Simulation summary

Cs$_2$SiCl$_6$ (space group No. 225)
functional: r2SCAN
mean electron effective mass: 0.67 m_e

Mg$_2$Cd$_4$SeTe$_5$ (space group No. 156)
functional: HSE06
mean electron effective mass: 0.15 m_e

antiperovskite Li$_3$OI
functional: WC
mean electron effective mass: 0.33 m_e

barium lithium nitride (BaLiN) (space group No. 107)
functional: OFR2
mean electron effective mass: 0.27 m_e

zinc hafnium oxide (ZnHfO$_3$) (space group No. 148)
functional: r2SCAN+D3(BJ)
mean electron effective mass: 0.41 m_e

InGa4P2As3 (space group I-4m2)
functional: PBEsol
mean electron effective mass: 0.04 m_e

lithium scandium niobium oxide (LiSc$_2$NbO$_6$) (space group No. 146)
functional: r2SCAN
remark: doubtful
mean electron effective mass: 2.48 m_e

intermetallic LiZrRuBi (space group No. 216)
functional: r2SCAN
mean electron effective mass: 0.34 m_e

Cd3Zn4S7 (space group R3m)
functional: r2SCAN+rVV10
mean electron effective mass: 0.18 m_e

ordered Cd$_{0.4}$Zn$_{0.6}$Se$_{0.4}$Te$_{0.6}$ (space group No. 160)
functional: MGGAC
mean electron effective mass: 0.18 m_e

Rb$_2$NaInI$_2$Cl$_2$ (space group No. 10)
functional: PBEsol
mean electron effective mass: 0.61 m_e

SrZrO$_2$S (space group No. 99)
functional: HSE06
mean electron effective mass: 0.51 m_e

ordered Mg$_{0.4}$Cd$_{0.6}$Se$_{0.4}$S$_{0.6}$ (space group No. 8)
functional: SCAN+rVV10
mean electron effective mass: 0.19 m_e

sodium thorium gold selenide (Na$_2$ThAu$_2$Se$_4$) (space group No. 12)
functional: HSE06
mean electron effective mass: 0.23 m_e

BiSbOS$_2$ (space group No. 46)
functional: PBEsol
mean electron effective mass: 0.33 m_e

CsZnSbBr$_4$Cl$_2$ (space group No. 5)
functional: r2SCAN
mean electron effective mass: 1.26 m_e

PbGe$_3$Se$_2$Te$_2$ (space group No. 8)
functional: HISS
mean electron effective mass: 0.21 m_e

strontium chloride (SrCl$_4$) (space group No. 2)
functional: r2SCAN
remark: doubtful
mean electron effective mass: 1.97 m_e

ordered In$_{0.4}$Ga$_{0.6}$P$_{0.6}$As$_{0.4}$ (space group No. 160)
functional: HLE16
mean electron effective mass: 0.07 m_e

CsLi$_2$TeCl (space group No. 107)
functional: r2SCAN-L
mean electron effective mass: 0.46 m_e

Pb$_2$TeBr$_2$ (space group No. 166)
functional: vdW-DF3-opt2
mean electron effective mass: 0.22 m_e

Ba$_2$MgS$_2$Br$_2$ (space group No. 139)
functional: WC
mean electron effective mass: 0.72 m_e

ordered Cs$_{0.75}$Rb$_{1.25}$Se (space group No. 6)
functional: SCAN
mean electron effective mass: 0.30 m_e

CaMgSi (space group F-43m)
functional: r2SCAN
mean electron effective mass: 0.37 m_e